First-principles data

- hexagonal LaPdAg [P-62m, #189]: r2SCAN free-carrier plasma energy without interband screening 3.68 eV, energy of the lowest-lying plasmon 10.51 eV, −Re(ε)/Im(ε) at a wavelength of 633 nm 0.30, opaque-surface solar absorptance α_sol 43 %, luminous transmittance of a 10 nm thick film 39 %, bandwidth of hyperbolic dispersion 0.00 eV
- TiMoNi14 [P4/mmm]: r2SCAN formation enthalpy -0.09 eV per atom
- orthorhombic Zr3Ni3Zn [Cmcm, #63]: r2SCAN bandwidth of hyperbolic dispersion 0.00 eV, ⟨ε2^inter⟩ (800–2500 nm) 49
- rhombohedral Pt2AgIn4 [R-3m, #166]: r2SCAN rigidity modulus 19.8 GPa, Young's modulus 55.0 GPa, ν 0.39, theoretical density 10.3 g/cm^3, bulk modulus of elasticity 82.2 GPa, universal elastic anisotropy (AU) 0.81
- orthorhombic Sc6Ru5Ga [Immm, #71]: r2SCAN (remark: metallic, and in good metals electrons carry most of the heat) Pugh ratio (K/G) 2.16, vl 5.68 km s⁻¹, vt 3.04 km s⁻¹, mean sound velocity vm 3.39 km s⁻¹, Debye temperature θD 396 K, κph,min 1.0 W/(m K)
- In3SnSe4 [I4/mmm], 119Sn Mössbauer spectrum: r2SCAN+rVV10 Sn Mössbauer isomer shift with respect to CaSnO3 or SnO2 3.60 mm/s, tin quadrupole splitting Δ -0.03 mm/s
- cubic GdVF6 [Fm-3m, #225]: r2SCAN+U E_hull 71 meV per atom, theoretical density 3.72 g/cm^3
- monoclinic Ba6IrPd [C2/m, #12]: r2SCAN+rVV10 elastic modulus c11 31.8 GPa, elastic modulus c12 5.9 GPa, elastic modulus c13 11.1 GPa, elastic modulus c22 17.4 GPa, elastic modulus c23 5.9 GPa, elastic modulus c33 29.6 GPa
- SrMnOS [Cmc21]: r2SCAN hole effective mass along [001] 4.9 mₑ, effective hole mass parallel to b 5.7 mₑ, hole effective mass along the a axis 6.2 mₑ
- cubic LiLuPdSi [F-43m, #216]: r2SCAN shifted to the HSE06 gap long-wavelength index of refraction 4.28, optical dielectric constant 18.3, n(589 nm) 4.33, direct optical absorption onset E_onset at 1 μm⁻¹ 1.20 eV, calculated absorption onset relative to the band gap 0.51 eV, direct optical absorption onset E_onset at 10 μm⁻¹ 1.22 eV
- La2Ir2Sn [Immm]: r2SCAN principal EFG component Vzz at the La site -12.1 ×10²¹ V/m², La quadrupolar asymmetry parameter ηQ 0.92, abs(CQ) for La 60.3 MHz, La NQR frequency ν_NQR (highest line) 11.7 MHz, principal EFG component Vzz at the Sn site 6.10 ×10²¹ V/m², Sn quadrupolar asymmetry parameter ηQ 0.21
- tetragonal Mn4CoIrSi2 [P-4m2, #115], 193Ir Mössbauer resonance: r2SCAN δIS (Ir, rel. to Ir metal) 0.15 mm/s